DFT results

FeOCl·2H2O [P2/c, no. 13] / r2SCAN+rVV10 / net spin moment 0.00 μB per atom
T2-W5SiB2 / DFT (r2SCAN) / mass density 15.96 g/cc / ΔE vs. competing phases -14 meV atom⁻¹ / cohesion energy 7.38 eV atom⁻¹ / density of states at the Fermi level 0.48 per eV per atom
nickel beryllium arsenide (Ni4BeAs) [P-6, no. 174] / DFT (r2SCAN) / heat of formation -0.22 eV atom⁻¹
PdMn2Ba6Te3O18 [P-3m1, no. 164] / hybrid DFT (HSE06) / calculated band gap 1.70 eV
chromium titanium aluminum carbide [P63/mmc, no. 194] / DFT (r2SCAN) / mass density 5.04 g/cc / cohesion energy 5.51 eV atom⁻¹ [measured: density 5.04 g/cm³ (ceramic)]
ThLuTeBr5 [Pm, no. 6] / hybrid DFT (HSE06) / calculated band gap 2.27 eV
lithium bismuth bromide (LiBi4Br5) [Cm, no. 8] / HSEsol / calculated band gap 1.00 eV
hafnium manganese hydride (HfMnH7) [R3m, no. 160] / DFT (PBE) / volume 6.9 Å3/atom
KZnN [P4/nmm] / r2SCAN+rVV10 / volume 15.2 Å3/atom
AsTe2 [C2, no. 5] / r2SCAN+rVV10 / mass density 5.68 g/cc / ΔE vs. competing phases 39 meV atom⁻¹ / cohesion energy 2.66 eV atom⁻¹
Co6LiSbN2 [Fm-3m, no. 225] / DFT (r2SCAN) / net spin moment 0.78 μB per atom
nickel cobalt telluride (Ni2CoTe2) [C2, no. 5] / DFT (r2SCAN) / mass density 8.00 g/cc / ΔE vs. competing phases 112 meV atom⁻¹ / cohesion energy 3.76 eV atom⁻¹ / density of states at the Fermi level 0.43 per eV per atom
Li5V2Mo3O10 [P1] / r2SCAN+U+rVV10 / volume 9.6 Å3/atom
K2TeSe [P3m1, no. 156] / r2SCAN+rVV10 / volume 37.5 Å3/atom
Rb2TeS2 [Imm2, no. 44] / hybrid DFT (HSE06) / calculated band gap 1.73 eV
potassium manganese tin telluride (K2Mn4SnTe3) [Amm2, no. 38] / DFT (r2SCAN) / calculated smallest direct band-gap energy E_g,dir 0.83 eV
Rb2K2Al3F13 [P2/m] / r2SCAN+rVV10 / heat of formation -3.62 eV atom⁻¹
Pb3S2I2 [C2/m, no. 12] / rev-vdW-DF2 / heat of formation -0.59 eV atom⁻¹
sodium manganese trichloride [P-6c2, no. 188] / r2SCAN+U / net spin moment 0.00 μB per atom
silver barium sulfide (Ag2Ba9S8) [R-3m, no. 166] / DFT (PBE) / net spin moment 0.00 μB per atom
Bi2O2S [Pnnm] / r2SCAN+rVV10 / volume 17.6 Å3/atom
sodium cyanate [R3m, no. 160] / DFT (PBE) / net spin moment 0.00 μB per atom
rubidium nickel phosphide (Rb2NiP2) [Pnma, no. 62] / DFT (r2SCAN) / volume 27.7 Å3/atom
MgAl2H8 [P2] / r2SCAN+rVV10 / mass density 1.42 g/cc / ΔE vs. competing phases 19 meV atom⁻¹ / cohesion energy 2.66 eV atom⁻¹ [measured: MgAl2H8 (P-3m1): density 1.1 g/cm³]
lead lutetium copper sulfide (PbLuCuS3) [Cmcm, no. 63] / r2SCAN with spin-orbit coupling / VB-edge spin splitting Δ_v from r2SCAN 0.000 meV / r2SCAN Rashba coefficient α_R at the valence band maximum 0.00 eV Å / CB-edge spin splitting Δ_c from r2SCAN 0.000 meV / r2SCAN Rashba coefficient α_R at the CBM 0.00 eV Å / valley splitting at the valence band maximum (r2SCAN) 0.000 meV
yttrium manganese tin germanide (YMn6Sn5Ge) [P-6m2, no. 187] / DFT (r2SCAN) / net spin moment 0.00 μB per atom
neodymium nickel oxide (Nd4Ni4O11) [P-1, no. 2] / r2SCAN+U (remark: 4f moments left out) / net spin moment 0.21 μB per atom
MnFeO4H2 [Fdd2, no. 43] / r2SCAN+U / maximal altermagnetic spin-splitting energy 0.48 eV / mean altermagnetic spin-splitting energy ⟨ΔE⟩ 0.130 eV / energy of the lowest non-altermagnetic order relative to the lowest altermagnetic order 2.8 meV per magnetic atom
cobalt titanium telluride (CoTiTe2) [Cmce, no. 64] / r2SCAN+rVV10 / mass density 6.65 g/cc / ΔE vs. competing phases 72 meV atom⁻¹ / cohesion energy 4.28 eV atom⁻¹ / density of states at the Fermi level 0.22 per eV per atom
potassium arsenite [Ibam, no. 72] / DFT (r2SCAN) / ε_elec from r2SCAN 3.03
LuSCl [P21/c, no. 14] / r2SCAN+rVV10 / heat of formation -2.44 eV atom⁻¹
ScLiGeO4 [P4122, no. 91] / DFT (r2SCAN) / volume 10.8 Å3/atom